Relaxed structures from a DFT study of an O vacancy near the interface of amorphous Al2O3 on amorphous InGa3Zn2O8

They can include metastable forms and reference structures, such as a clean host or a free molecule. Learned potentials proposed many of the starting structures, and made any amorphous part.

A reaction's end (Al52Ga30H2In10O157Zn20), relaxed in HSE06:
271
Lattice="11 0 0 0 11 0 0 0 25.3497" pbc="T T T"
O 7.854 9.401 0.143
O 0.269 9.901 0.226
Ga 8.416 4.156 0.274
In 2.543 3.876 0.404
Zn 7.484 0.305 0.704
Zn 3.549 0.648 0.666
O 5.548 7.212 0.664
Ga 9.566 9.117 0.821
Ga 5.514 5.241 0.944
Ga 3.451 7.339 0.934
O 3.664 5.466 1.122
O 1.494 7.713 1.143
O 5.756 3.186 1.186
In 0.038 6.202 1.225
O 8.997 5.699 1.255
O 8.977 3.008 1.583
O 0.289 0.965 1.74
O 2.939 2.28 1.67
Zn 10.922 2.859 1.656
O 3.186 10.106 1.741
Zn 1.345 9.622 1.912
H 9.934 8.076 1.963
O 8.916 10.579 2.125
O 6.215 0.345 2.194
O 0.744 4.466 2.339
Ga 6.015 2.099 2.605
O 3.881 7.816 2.719
O 5.985 5.54 2.773
Zn 8.2 6.358 2.927
O 7.19 8.026 2.906
Ga 10.243 0.349 3.149
Ga 5.57 7.333 3.279
Zn 8.708 3.6 3.357
Ga 3.814 9.893 3.43
Ga 2.812 2.031 3.46
In 7.278 10.004 3.458
O 0.295 9.779 3.627
O 0.808 6.757 3.783
O 7.265 2.396 3.929
O 4.631 2.572 3.851
Zn 4.767 4.617 3.928
H 9.115 7.86 3.958
O 2.86 0.367 4.138
Ga 1.226 4.826 4.077
Zn 2.694 7.161 4.187
O 9.973 1.841 4.279
Ga 10.609 8.065 4.278
O 5.393 9.709 4.338
O 8.647 5.17 4.385
O 1.753 2.969 4.59
O 3.053 5.268 4.616
O 2.914 8.899 4.993
O 8.629 10.64 4.962
O 5.17 7.216 5.112
Zn 1.57 10.356 5.105
Ga 8.283 1.49 5.234
Ga 5.456 2.441 5.557
O 5.879 4.245 5.627
O 0.526 4.714 5.832
Zn 10.688 2.907 5.9
Ga 4.581 8.825 5.929
O 6.61 1.123 6.088
O 10.513 8.165 6.132
In 7.784 4.928 6.294
Zn 4.808 5.903 6.411
O 8.741 2.835 6.511
In 2.446 3.867 6.521
O 4.026 2.415 6.74
O 0.62 10.439 6.72
In 9.152 9.65 6.787
Zn 10.844 6.217 6.88
O 4.546 10.414 6.953
O 7.151 9.182 7.26
Ga 6.303 10.802 7.383
O 0.961 2.526 7.481
O 9.18 5.696 7.529
O 6.325 6.018 7.636
O 3.659 5.075 7.715
O 4.265 8.021 7.734
Ga 0.808 8.764 7.702
Zn 1.591 0.67 7.754
O 1.335 7.027 7.761
O 8.877 0.321 8.077
Ga 4.462 1.927 8.456
In 8.06 2.222 8.54
Ga 3.87 9.755 8.627
O 6.137 1.164 8.688
O 10.141 9.055 8.659
Zn 2.959 6.704 8.768
In 6.218 7.816 8.777
O 2.055 9.507 8.846
O 3.189 0.725 8.896
Ga 5.441 4.83 8.926
O 7.122 4.003 9.029
Ga 0.375 2.75 9.263
Zn 8.785 5.165 9.328
O 9.658 3.247 9.572
O 5.499 9.693 9.59
O 0.266 0.89 9.743
O 4.495 3.301 9.659
Ga 9.643 10.886 9.769
O 1.623 3.958 9.879
O 4.854 6.303 9.926
O 7.833 7.25 9.968
Ga 9.536 7.938 10.012
Zn 1.919 10.995 10.32
O 10.185 6.28 10.355
Zn 6.325 0.238 10.556
O 8.25 0.998 10.552
Ga 3.095 3.327 10.849
O 2.306 6.879 10.806
O 9.74 9.487 11.1
In 0.793 5.409 11.242
O 2.983 9.794 11.332
O 2.458 1.728 11.521
In 9.176 2.584 11.699
Ga 4.284 6.418 11.719
Zn 7.736 6.309 11.779
Ga 2.201 8.33 12.016
O 5.346 1.025 12.05
O 10.986 3.562 12.076
O 8.187 4.46 12.133
O 3.554 4.654 12.053
O 5.977 6.963 12.358
Zn 3.688 0.173 12.498
Ga 1.09 1.513 12.807
O 10.308 1.072 12.853
Ga 9.809 9.078 12.921
O 8.444 7.819 13.008
O 0.608 8.319 13.04
O 3.486 7.506 13.081
O 0.7 5.643 13.338
Ga 6.198 1.857 13.411
O 1.997 0.036 13.516
Ga 6.672 8.244 13.53
O 8.041 2.108 13.61
O 6.007 3.664 13.695
Al 0.157 4.055 13.842
Al 7.837 4.087 13.829
Zn 4.146 4.166 13.781
O 6.548 10.038 13.79
O 1.371 2.781 14.048
Al 0.731 7.059 14.324
O 9.713 10.023 14.487
Ga 9.46 0.946 14.597
O 9.543 4.024 14.594
O 7.505 5.602 14.796
Al 3.757 7.512 14.897
O 5.524 1.362 15.118
O 4.214 5.71 15.053
O 5.788 7.611 15.114
O 3.416 9.32 15.139
Al 2.056 10.48 15.159
O 2.106 6.818 15.34
Al 6.484 10.845 15.323
O 10.348 7.288 15.351
O 3.323 3.436 15.517
Al 5.894 5.79 15.637
Al 8.781 6.505 15.728
Al 1.514 2.519 15.822
O 8.07 0.4 15.906
O 10.571 1.913 15.896
O 0.851 4.295 15.885
Al 2.556 5.128 15.875
Al 9.991 8.998 15.987
O 0.729 9.66 16.042
O 2.338 0.965 16.055
O 8.304 8.22 16.116
Al 4.828 2.705 16.168
Al 9.87 3.582 16.377
O 5.863 4.128 16.49
O 5.787 9.806 16.538
Al 6.637 8.216 16.746
Al 4.122 9.373 16.776
O 9.05 5.197 16.93
O 8.17 2.89 16.962
O 4.1 7.653 17.021
O 6.744 6.375 17.181
Al 7.384 4.435 17.361
Al 8.045 1.23 17.471
O 2.654 5.296 17.621
O 4.404 1.96 17.669
O 2.966 10.22 17.669
O 1.64 2.583 17.768
Al 1.224 9.643 17.767
Al 2.776 1.051 17.915
Al 2.925 6.974 18.142
O 10.268 9.136 18.079
O 10.423 3.495 18.186
O 1.481 7.976 18.231
O 6.627 0.633 18.333
Al 1.269 4.344 18.343
O 9.455 0.838 18.464
Al 0.017 1.823 18.506
O 6.92 8.534 18.477
O 0.983 0.232 18.564
O 0.214 5.753 18.586
Al 9.555 5.079 18.935
Al 7.338 6.835 18.934
Al 10.835 7.457 18.936
O 7.6 4.799 19.082
O 9.085 6.883 19.073
Al 5.235 1.572 19.216
Al 9.554 10.275 19.32
Al 6.466 10.073 19.383
O 4.803 9.375 19.624
O 3.487 0.966 19.671
O 3.544 6.803 19.766
O 6.069 2.921 20.142
O 1.952 4.261 20.079
O 6.048 6.445 20.093
O 0.565 1.92 20.221
O 8.062 10.104 20.2
Al 1.08 0.179 20.45
Al 6.24 4.709 20.531
O 5.808 0.477 20.62
O 9.877 4.703 20.648
Al 4.993 7.847 20.606
O 2.19 9.766 20.567
O 0.274 7.525 20.652
O 10.537 10.347 20.743
Al 3.864 10.49 20.655
Al 3.025 5.502 20.816
Al 1.371 3.043 21.248
O 4.451 4.601 21.383
Al 6.676 1.827 21.49
Al 0.12 5.852 21.481
Al 1.814 8.173 21.499
O 6.337 8.618 21.563
O 1.869 6.259 21.908
O 3.675 8.21 21.854
Al 7.697 9.592 21.859
O 8.347 2.373 22.019
O 7.272 4.887 22.041
O 1.087 0.444 22.242
Al 8.986 4.265 22.159
O 2.756 2.48 22.268
O 0.44 3.963 22.396
O 3.988 10.948 22.459
Al 10.716 10.206 22.557
Al 4.224 3.394 22.658
O 9.826 6.057 22.682
O 9.188 9.08 22.677
O 7.182 0.109 22.818
O 5.705 2.446 22.849
Al 2.557 0.839 23.023
O 0.921 8.874 22.987
Al 6.657 5.795 23.437
O 5.083 6.407 23.398
Al 8.5 1.34 23.475
Al 9.326 7.492 23.486
Al 4.285 7.923 23.451
Al 5.449 10.819 23.491
O 10.021 0.478 23.853
O 9.316 3.893 24.002
O 7.66 7.143 24.015
Al 0.089 3.951 24.079
O 5.448 9.157 24.106
O 4.135 3.501 24.419
O 2.946 8.025 24.599
O 2.135 0.563 24.671
Al 1.119 8.403 24.72
Al 5.768 2.55 24.775
O 5.133 0.843 24.892
O 7.553 1.867 24.866
O 6.738 4.682 24.885
O 10.394 7.676 24.876
O 0.989 5.124 25.013
Al 6.636 8.212 25.036
O 0.541 2.576 25.075
Al 0.427 0.743 25.209

A reaction's end (Al52Ga30In10O157Zn20), relaxed in HSE06:
269
Lattice="11 0 0 0 11 0 0 0 25.3497" pbc="T T T"
O 7.749 9.473 0.093
Ga 8.395 4.182 0.234
O 0.364 9.983 0.203
In 2.459 3.851 0.438
Zn 7.061 0.277 0.474
Ga 9.542 9.412 0.604
Zn 3.584 0.669 0.684
O 5.533 7.169 0.658
Ga 5.465 5.192 0.945
Ga 3.454 7.329 0.972
O 3.618 5.449 1.109
O 5.716 3.15 1.172
O 9.012 5.703 1.191
O 1.47 7.74 1.171
In 0.064 6.181 1.384
O 8.863 3.071 1.612
O 0.247 1.005 1.714
O 2.965 2.262 1.697
Zn 10.78 2.868 1.746
O 3.296 10.071 1.706
Zn 1.439 9.669 1.895
O 9.06 10.352 2.14
O 6.257 0.348 2.205
O 0.795 4.391 2.353
Ga 6.049 2.101 2.608
O 3.961 7.786 2.743
O 5.951 5.434 2.753
Zn 8.678 6.748 2.926
O 7.226 8.024 2.878
Ga 10.315 0.266 3.16
Zn 8.398 3.938 3.226
Ga 5.666 7.217 3.266
Ga 3.874 9.838 3.43
In 7.309 9.988 3.418
Ga 2.839 1.972 3.482
O 0.385 9.723 3.564
O 1.015 6.668 3.803
O 4.668 2.496 3.878
O 7.309 2.452 3.903
Zn 4.79 4.535 3.947
Ga 10.59 7.913 3.921
O 2.835 0.286 4.097
Ga 1.318 4.783 4.091
O 10.086 1.727 4.295
Zn 2.829 7.114 4.273
O 8.579 5.372 4.369
O 5.45 9.759 4.361
O 1.809 2.934 4.613
O 3.147 5.199 4.718
O 8.636 10.641 4.903
O 3.017 8.869 5.018
O 5.255 7.204 5.107
Zn 1.585 10.206 5.086
Ga 8.361 1.522 5.154
Ga 5.499 2.421 5.583
O 5.922 4.221 5.642
Zn 10.751 2.877 5.836
O 0.558 4.689 5.823
O 10.292 8.062 5.757
Ga 4.69 8.83 5.928
O 6.705 1.151 6.096
In 7.811 4.987 6.278
Zn 4.836 5.875 6.39
O 8.8 2.856 6.457
In 2.476 3.855 6.549
Zn 10.814 6.303 6.662
In 9.183 9.566 6.681
O 0.673 10.309 6.731
O 4.064 2.402 6.756
O 4.615 10.418 6.969
O 7.168 9.153 7.228
Ga 6.387 10.803 7.355
O 0.996 2.483 7.463
O 9.227 5.727 7.507
O 6.343 6.011 7.636
O 1.354 7.034 7.616
Zn 1.598 0.638 7.722
O 3.694 5.071 7.737
O 4.298 8.021 7.73
Ga 0.894 8.752 7.797
O 8.889 0.259 8.037
In 8.086 2.205 8.438
Ga 4.492 1.89 8.462
O 10.159 8.944 8.551
Ga 3.925 9.752 8.628
O 6.173 1.137 8.687
Zn 2.97 6.711 8.709
In 6.238 7.804 8.773
O 3.198 0.698 8.885
Ga 5.465 4.813 8.914
O 2.125 9.445 8.941
O 7.149 3.975 9.002
Ga 0.394 2.722 9.236
Zn 8.828 5.124 9.273
O 9.667 3.199 9.523
O 5.519 9.662 9.632
O 0.288 0.853 9.702
O 4.527 3.271 9.663
Ga 9.643 10.881 9.735
O 1.648 3.937 9.843
O 4.89 6.282 9.932
Ga 9.55 7.897 9.946
O 7.843 7.241 9.963
Zn 1.95 0.004 10.339
O 10.19 6.246 10.337
O 8.263 0.963 10.537
Zn 6.339 0.219 10.56
Ga 3.117 3.321 10.833
O 2.304 6.888 10.753
O 9.787 9.459 11.024
In 0.83 5.408 11.182
O 2.987 9.814 11.394
O 2.46 1.747 11.545
In 9.144 2.561 11.65
Ga 4.324 6.402 11.711
Zn 7.761 6.301 11.757
O 10.98 3.536 11.975
O 3.544 4.655 12.044
Ga 2.216 8.314 11.992
O 5.349 1.024 12.051
O 8.214 4.449 12.139
O 6.002 6.937 12.37
Zn 3.694 0.183 12.544
Ga 1.097 1.554 12.836
O 10.312 1.11 12.858
Ga 9.825 9.072 12.864
O 8.454 7.829 12.975
O 0.618 8.308 13.019
O 3.49 7.476 13.061
O 0.645 5.628 13.294
Ga 6.192 1.863 13.411
Ga 6.686 8.238 13.524
O 1.99 0.089 13.552
O 8.035 2.11 13.61
O 6.002 3.671 13.683
Al 0.052 4.042 13.686
Al 7.832 4.083 13.829
Zn 4.137 4.176 13.78
O 6.545 10.032 13.788
O 1.286 2.86 14.089
Al 0.714 7.035 14.293
O 9.711 10.021 14.435
Ga 9.452 0.948 14.591
O 9.551 4.03 14.603
O 7.507 5.6 14.793
Al 3.745 7.499 14.884
O 5.52 1.363 15.117
O 4.218 5.706 15.06
O 5.787 7.61 15.107
O 3.377 9.309 15.125
Al 2.025 10.486 15.179
O 2.09 6.776 15.304
O 10.335 7.281 15.325
Al 6.481 10.843 15.319
O 3.311 3.433 15.51
Al 5.897 5.787 15.636
Al 8.775 6.497 15.739
O 8.074 0.38 15.907
O 10.553 1.909 15.908
Al 1.46 2.518 15.861
Al 2.572 5.118 15.906
Al 9.972 8.996 15.932
O 2.309 0.973 16.068
O 0.871 4.279 16.147
O 8.298 8.222 16.11
O 0.688 9.669 16.058
Al 4.814 2.702 16.171
Al 9.874 3.581 16.405
O 5.859 4.122 16.489
O 5.763 9.808 16.526
Al 6.621 8.22 16.737
Al 4.096 9.377 16.758
O 9.038 5.187 16.935
O 8.16 2.876 16.958
O 4.088 7.66 17.007
O 6.741 6.376 17.179
Al 7.381 4.418 17.366
Al 8.045 1.216 17.475
O 2.698 5.314 17.645
O 4.386 1.952 17.669
O 2.931 10.212 17.658
O 1.612 2.537 17.828
Al 1.181 9.632 17.792
Al 2.754 1.042 17.931
O 10.268 9.12 18.13
O 10.372 3.475 18.243
Al 1.234 4.356 18.236
Al 2.934 6.989 18.155
O 1.475 7.965 18.243
O 6.617 0.623 18.33
O 9.438 0.825 18.492
O 6.904 8.537 18.467
O 0.952 0.21 18.62
Al 0 1.818 18.568
O 0.183 5.748 18.589
Al 7.324 6.84 18.932
Al 9.541 5.073 18.98
Al 10.822 7.447 18.959
O 7.584 4.788 19.089
O 9.064 6.876 19.096
Al 5.221 1.559 19.213
Al 9.546 10.261 19.348
Al 6.454 10.07 19.382
O 4.794 9.367 19.64
O 3.486 0.94 19.67
O 3.551 6.824 19.78
O 1.924 4.275 20.039
O 6.051 2.917 20.134
O 6.047 6.454 20.105
O 8.044 10.072 20.211
O 0.529 1.904 20.29
Al 1.04 0.163 20.499
Al 6.215 4.708 20.522
O 5.808 0.471 20.623
Al 4.98 7.844 20.632
O 2.153 9.753 20.593
O 9.832 4.746 20.725
O 0.258 7.509 20.677
Al 3.827 10.463 20.657
Al 3.004 5.496 20.781
O 10.496 10.341 20.799
Al 1.363 3.084 21.226
O 4.432 4.601 21.362
Al 6.643 1.825 21.482
Al 1.794 8.153 21.523
Al 0.122 5.856 21.557
O 6.311 8.623 21.607
O 1.892 6.265 21.91
O 3.655 8.24 21.872
Al 7.688 9.581 21.872
O 8.325 2.348 21.998
O 7.253 4.879 22.04
Al 8.916 4.169 22.148
O 2.742 2.479 22.222
O 1.073 0.391 22.304
O 0.489 4.015 22.41
O 3.965 10.958 22.454
Al 10.7 10.179 22.603
Al 4.187 3.409 22.65
O 9.159 9.082 22.736
O 7.17 0.102 22.828
O 5.672 2.461 22.833
O 9.953 6.11 22.855
Al 2.55 0.872 23.018
O 0.866 8.806 23.039
Al 6.626 5.788 23.431
O 5.054 6.397 23.372
Al 5.429 10.778 23.441
Al 8.487 1.346 23.485
Al 4.244 7.902 23.465
Al 9.31 7.513 23.584
O 9.993 0.471 23.909
O 9.29 3.867 23.957
O 7.631 7.129 24.032
Al 0.06 4.079 24.081
O 5.399 9.141 24.119
O 4.081 3.475 24.416
O 2.928 8.011 24.632
O 2.179 0.699 24.687
Al 5.756 2.601 24.741
O 7.527 1.919 24.832
Al 1.117 8.404 24.778
O 5.204 0.806 24.886
O 6.683 4.643 24.853
Al 6.593 8.191 25.038
O 0.515 2.682 25.092
O 0.948 5.228 25.054
O 10.239 7.862 25.075
Al 0.466 0.846 25.219
